First-principles data

A Ga atom (neighbours O at 1.79, 1.80, 1.89 and 1.91 Å; nearest metal In at 2.80 Å; 2.71 Å from the defect) at an O vacancy (charge +2; the missing O was bonded to 3 Ga; nearest metals Ga at 2.4 Å, Ga at 2.7 Å, Ga at 2.9 Å, Ga at 3.3 Å and Ga at 3.5 Å) in amorphous In-Ga-Zn oxide (In:Ga:Zn = 1:4:1) was studied in HSE06 on r2SCAN geometries (remark: such values missed their lab check; a learned potential made the glass), where its C_Q(⁷¹Ga) equals -24.6 MHz and its η (EFG) equals 0.44.